DFT results

formula; space group; case; theory; remark; result
ScIn4N5; -; (100) film, about 7 Å thick ({310} on the underlying cubic axes), with Al for the outermost In; HSE; -; ionization potential 5.4 eV
trigonal Al2Se3; P3m1; Al_i^{0}, supercell of 45 atoms, under selenium-rich conditions; r2SCAN+D3(BJ); -; defect formation energy 4.7 eV
SrMgSi; Pnma; Sc substituting for Sr, 1 in 16; vdW-DF2; doubtful; "net spin moment of the cell 0.494 μB; largest spin moment on one atom 0.094 μB"
hexagonal LaYO3; P-6m2; Ba_La, 1 out of 6; WC; doubtful: it includes the strain energy of another functional's geometry; substitution energy 3.6 eV
TlOCl; Pmmn; sheet, 2 layers; HSE06+D3; -; electron affinity 6.3 eV
tetragonal Sc3AgIn2; P4/mmm; -; PET-MAD-S 1.6 (machine-learned potential); -; "elastic constant C44 43.70 GPa; Poisson's ratio (Hill average) 0.328; longitudinal speed of sound in a polycrystal 4.228 km/s; transverse speed of sound in a polycrystal 2.141 km/s; elastic Debye temperature 256.6 K"
tetragonal CaPt3Si; I4mm; V_Si^{0}, simulation box of 25 atoms; r²SCAN; -; "mean outward shift of the defect site's first shell of neighbours -0.122 Å; largest shift of a host atom 0.145 Å"
rhombohedral Na2PbGeCl6; R3; -; PET-OMAD-S (machine-learned potential); -; energy of formation -1.3 eV per atom
hexagonal Fe6BGe2; P-62m; -; HSE; -; computed band gap 0.0 eV
trigonal NiI3; P321; -; PBEsol+DMFT; -; "largest lasting moment of a d shell in the paramagnet 0.299 μB; largest instantaneous moment of a d shell 1.024 μB; mass enhancement of the quasiparticles 1.264"
rhombohedral Ga3AlAs3Sb; R3m; P_As (site 2 of 3), 1 out of 12; r²SCAN; -; substitution energy 0.0 eV
tetragonal La2CuIn7; P4mm; -; r2SCAN+D3(BJ); -; density of states within about 0.4 eV of the Fermi level 0.368 states/eV per atom